formula; symmetry; method; remark; result
tetragonal Ga₂AuAgSe₄; I-4; r2SCAN; doubtful: the gap is so narrow that the bands may be inverted; reciprocal of the direction-averaged inverse hole effective mass 0.093 m_e
Pb3CdSe2Te2; R-3m; r2SCAN; -; reciprocal of the direction-averaged inverse hole effective mass 0.331 m_e
monoclinic MoCaSr₂O₆; C2/m; HISS; doubtful; reciprocal of the direction-averaged inverse hole effective mass 2.768 m_e
tetragonal AlZn₂AgO₄; I-42m; LDA; -; reciprocal of the direction-averaged inverse hole effective mass 2.250 m_e
triclinic NbS₂F₂; P-1; r2SCAN+D3(BJ); doubtful; reciprocal of the direction-averaged inverse hole effective mass 3.696 m_e
triclinic AlScCdSe₃Te; P1; r2SCAN; -; reciprocal of the direction-averaged inverse hole effective mass 1.347 m_e
hexagonal BiAlNaH; P6₃mc; WC; -; reciprocal of the direction-averaged inverse hole effective mass 0.140 m_e
HgGePAs; I212121; HSE06; doubtful: the gap is so narrow that the bands may be inverted; reciprocal of the direction-averaged inverse hole effective mass 0.041 m_e
KNa2SbO4; I-42m; HLE17; doubtful; reciprocal of the direction-averaged inverse hole effective mass 6.064 m_e
rhombohedral Al₅P₂As₃; R3m; HLE16; -; reciprocal of the direction-averaged inverse hole effective mass 0.358 m_e
tetragonal Cs₂TeO₄; I-42m; LDA; doubtful; reciprocal of the direction-averaged inverse hole effective mass 5.620 m_e
monoclinic Pb₃ZnS₄; C2/m; PBEsol; -; "reciprocal of the direction-averaged inverse hole effective mass 0.233 m_e; shear modulus (VRH average) 17.66 GPa; E_Hill 46.27 GPa; Hill-averaged Poisson ratio 0.310; polycrystalline longitudinal sound velocity 2.972 km s⁻¹"
rhombohedral Sr₂KO₆I; R-3; optB86b-vdW; -; reciprocal of the direction-averaged inverse hole effective mass 2.680 m_e
rhombohedral Al₃InSb₂As₂; R3m; PBEsol; doubtful: the gap is so narrow that the bands may be inverted; reciprocal of the direction-averaged inverse hole effective mass 0.105 m_e
ZrPt2S5Se; P3m1; LDA; doubtful: the gap is so narrow that the bands may be inverted; reciprocal of the direction-averaged inverse hole effective mass 0.370 m_e
rhombohedral RbBrF₂; R-3m; PBEsol+D3(BJ); -; reciprocal of the direction-averaged inverse hole effective mass 2.446 m_e
tetragonal CdMgSi₂P₄; I-4; PBEsol; -; "reciprocal of the direction-averaged inverse hole effective mass 0.346 m_e; shear modulus (VRH average) 36.34 GPa; E_Hill 94.63 GPa; C11 121.3 GPa; C12 59.14 GPa"
Sr3SeTe2; P-3m1; PBEsol; -; "reciprocal of the direction-averaged inverse hole effective mass 0.364 m_e; shear modulus (VRH average) 23.96 GPa; E_Hill 59.55 GPa; C11 68.29 GPa; C12 19.93 GPa"
rhombohedral Al₂In₃As₃P₂; R3m; r2SCAN; -; reciprocal of the direction-averaged inverse hole effective mass 0.188 m_e
tetragonal MgRbP; P4/nmm; SCAN+rVV10; -; reciprocal of the direction-averaged inverse hole effective mass 0.754 m_e
monoclinic GaInTe₂S; Cm; HSE06+D3(BJ); -; "reciprocal of the direction-averaged inverse hole effective mass 0.357 m_e; shear modulus (VRH average) 17.93 GPa; E_Hill 46.24 GPa; maximum zone-centre vibrational frequency of the computational cell 335.6 cm^-1; mixing enthalpy with respect to Cmc21 InGaTe₃ and Cmc21 InGaS₃ 59.85 meV atom⁻¹; Hill-averaged Poisson ratio 0.289"
NaScGeO4; I-4; PBEsol; doubtful; reciprocal of the direction-averaged inverse hole effective mass 4.536 m_e
trigonal Be₂LiNaP₂; P-3m1; PBEsol; -; "reciprocal of the direction-averaged inverse hole effective mass 0.448 m_e; shear modulus (VRH average) 42.86 GPa; E_Hill 102.1 GPa; C11 198.3 GPa; C12 45.41 GPa"
BaSrC4; P-1; PBEsol; doubtful; reciprocal of the direction-averaged inverse hole effective mass 3.379 m_e
orthorhombic SrSbO₂Cl; Cmcm; r2SCAN+D3(BJ)-ATM; -; reciprocal of the direction-averaged inverse hole effective mass 2.521 m_e
MgSnZn2Te4; I-4; BEEF-vdW; -; reciprocal of the direction-averaged inverse hole effective mass 0.700 m_e
Ca2Sn3PbTe6; C2; vdW-DF3-opt1; -; reciprocal of the direction-averaged inverse hole effective mass 0.124 m_e
ScTaO4; I-4m2; PBEsol; -; "reciprocal of the direction-averaged inverse hole effective mass 1.746 m_e; shear modulus (VRH average) 55.58 GPa; E_Hill 150.9 GPa; Hill-averaged Poisson ratio 0.358; polycrystalline longitudinal sound velocity 6.392 km s⁻¹"
orthorhombic PdRb₂F₂Br₂; Pmm2; TM; doubtful; reciprocal of the direction-averaged inverse hole effective mass 2.756 m_e
Cs3RbO4; C2; LDA; -; "reciprocal of the direction-averaged inverse hole effective mass 4.174 m_e; mixing enthalpy with respect to Cmce CsO and Cmce RbO -2.826 meV atom⁻¹"
monoclinic SnCaBa₂Te₄; P2/m; LDA; doubtful; reciprocal of the direction-averaged inverse hole effective mass 0.590 m_e
ZnSiN2; I-42d; LDA; -; "reciprocal of the direction-averaged inverse hole effective mass 1.148 m_e; shear modulus (VRH average) 127.4 GPa; E_Hill 320.8 GPa; C11 331.2 GPa; C12 158.3 GPa"